Simulation summary

- low-density a-InGaZnO₄ (ρ = 4.75 g/cm³), O atom (bonded to 1 In and 2 Ga; 2.28 Å from the defect) at an O vacancy holding one H (charge +1; as H on metal; the missing O was bonded to 2 In and 1 Ga; nearest metals Ga at 1.8 Å, In at 2.3 Å, In at 2.4 Å, Ga at 3.3 Å and Zn at 3.4 Å): LAK on r2SCAN geometries (remark: such values missed their lab check; a learned potential made the glass) quadrupole coupling C_Q of ¹⁷O 6.04 MHz
- amorphous In2O3, O atom (bonded to 4 In; 3.66 Å from the defect) at interstitial H (charge -1; as a hydroxyl; nearest metals In at 2.9 Å, In at 2.9 Å, In at 2.9 Å, In at 3.0 Å and In at 3.0 Å): DFT-r2SCAN (remark: such values missed their lab check; a learned potential made the glass; it may ionize in a larger cell; metals trap two of the electrons, and in HSE06 such forms are almost never as stable as charge +1; includes a lasting rearrangement of the glass) quadrupole coupling C_Q of ¹⁷O -3.39 MHz, field-gradient asymmetry η 0.74
- amorphous In-Ga oxide (In:Ga = 3:1), O atom (bonded to 2 In and 2 Ga; 3.39 Å from the defect) at an O vacancy holding one H (charge +1; as H on metal; the missing O was bonded to 1 In and 2 Ga; nearest metals Ga at 2.1 Å, In at 2.3 Å, Ga at 2.7 Å, Ga at 3.3 Å and In at 3.5 Å): DFT-r2SCAN (remark: such values missed their lab check; a learned potential made the glass) quadrupole coupling C_Q of ¹⁷O -1.77 MHz, field-gradient asymmetry η 0.85
- amorphous InGaZnO_x (In/Ga/Zn molar ratio 1/1/4), O atom (bonded to 4 Zn; to 3 Zn without the defect; 3.60 Å from the defect) at an O vacancy holding two H (charge 0; as two H on metals; the missing O was bonded to 4 Zn; nearest metals Zn at 1.9 Å, Zn at 2.0 Å, Zn at 2.1 Å, Zn at 2.1 Å and Zn at 3.7 Å): HSE06 on r2SCAN geometries (remark: such values missed their lab check; a learned potential made the glass; includes a lasting rearrangement of the glass; the sign means little, as η is near 1) quadrupole coupling C_Q of ¹⁷O 1.80 MHz